We ran MACE-MPA-0 (machine-learned potential) on ordered CuIn0.5Al0.5O2 (space group #10) and found that its shear modulus (Hill average) is 52.21 GPa, its Young's modulus (Hill average) is 139.2 GPa, its Poisson's ratio (Hill average) is 0.333, its longitudinal speed of sound in a polycrystal is 6.085 km/s, its transverse speed of sound in a polycrystal is 3.045 km/s and its elastic Debye temperature is 440.9 K. We ran SevenNet-l3i5 (machine-learned potential) on the lithium tin hydride Li4SnH4 (space group #87) (remark: doubtful: it relaxed to a cell whose proportions differ from the given one's by over 8%) and found that its shear modulus (Hill average) is 19.64 GPa, its Young's modulus (Hill average) is 50.73 GPa, its elastic constant C11 is 59.47 GPa, its elastic constant C12 is 20.37 GPa, its elastic constant C13 is 36.96 GPa and its elastic constant C33 is 65.74 GPa. When NbHf2MoC4 (space group Cmm2) is calculated with MACE-MPA-0 (machine-learned potential), the shear modulus (Hill average) is 56.24 GPa and the Young's modulus (Hill average) is 158.0 GPa. We ran PET-OMat-S (machine-learned potential) on Ti (space group Fm-3m) and found that its shear modulus (Hill average) is 34.41 GPa, its Young's modulus (Hill average) is 91.10 GPa, its energy relative to the P6/mmm structure is 51.78 meV/atom, its Poisson's ratio (Hill average) is 0.324, its longitudinal speed of sound in a polycrystal is 5.350 km/s and its transverse speed of sound in a polycrystal is 2.731 km/s. When Ti (P63/mmc) is measured, the Young's modulus is 110 GPa (approximate), the longitudinal speed of sound is 6.1 km/s (isotropic) and the transverse speed of sound is 3125 m/s, or 3.125 km/s (298 K). When Ti (hcp, P63/mmc) is measured, the Poisson's ratio is 0.33. When Ti (phase not stated) is measured, the shear modulus is 44 GPa (298 K, from measured Young's modulus and Poisson's ratio, impulse excitation).